[r2SCAN meta-GGA] Mg₇S₂Se₂Te₃ (R3m): calculated density = 3.270 g/cm³, mean nearest-neighbour (NN) spacing = 2.576 Å, unit-cell parameter a = 4.291 Å, c-axis lattice parameter = 74.06 Å, mean distance between the magnesium site and the 4 closest atoms = 2.638 Å